Crystal; Space group; Functional; Principal EFG component V_zz at the Y site [×10²¹ V/m²]; η_Q(Y); Principal EFG component V_zz at the B site [×10²¹ V/m²]; η_Q(B); abs(C_Q) for B [MHz]; Highest-frequency B NQR line [MHz]
YCo12B6; R-3m; r2SCAN meta-GGA; -2.28; 0.00; 0.73; 0.66; 0.715; 0.382